Calculated properties

V2W2Mo3 (space group C2/m) / r²SCAN / interband ε2 (3 eV) 21 / interband ε2 (5 eV) 20
Rh3Fr2O4 (space group Fmmm, No. 69) / r²SCAN / wavelength (dip in reflectance) 490 nm / reflectance (dip in reflectance) 7 %